Computed values

Formula; Symmetry; Case; Functional; Relative energy vs. the Cm ordering with 56% heteroatomic pairs [meV/atom]
GaAlN2; Cm; Cm order with 44% unlike pairs; PET-OMAD-S+D3(BJ) (machine-learned potential); 1.658
ordered Mg0.5Zn0.5O; Cm, monoclinic; Cm ordering, 50% unlike pairs; SevenNet-0 (machine-learned potential); 0.033